First-principles data

With r2SCAN, we obtain for bismuth on a lattice site neighboring an interstitial fluorine atom in diamond cubic silicon (charge 0, C3v symmetry, atom: the defect's F, with 1 Si as neighbours) an Einstein frequency along the stiffest axis (all other atoms fixed) of 465 cm⁻¹, a middle principal Einstein frequency of the atom with the rest of the lattice held fixed of 264 cm⁻¹ and an Einstein-oscillator wavenumber ν̃_E for one atom vibrating along its axis of smallest force constant in an otherwise rigid lattice of 263 cm⁻¹.

Calculations on silicon on the carbon site neighboring a carbon vacancy defect in 4H-silicon carbide in P6$_3$mc, hexagonal (4H polytype, charge 0, C1 symmetry, atom: the defect's Si, with 4 Si as neighbours) with r2SCAN yield an Einstein frequency along the stiffest axis (all other atoms fixed) of 511 cm⁻¹, a middle principal Einstein frequency of the atom with the rest of the lattice held fixed of 502 cm⁻¹ and an Einstein-oscillator wavenumber ν̃_E for one atom vibrating along its axis of smallest force constant in an otherwise rigid lattice of 449 cm⁻¹.

With r2SCAN, we obtain for an interstitial nitrogen atom neighboring an interstitial nitrogen atom in monoclinic hafnia (charge -1, Ci symmetry, atom: the other of the defect's two N, with 1 N and 3 Hf as neighbours) an Einstein frequency along the stiffest axis (all other atoms fixed) of 1461 cm⁻¹, a middle principal Einstein frequency of the atom with the rest of the lattice held fixed of 564 cm⁻¹ and an Einstein-oscillator wavenumber ν̃_E for one atom vibrating along its axis of smallest force constant in an otherwise rigid lattice of 389 cm⁻¹.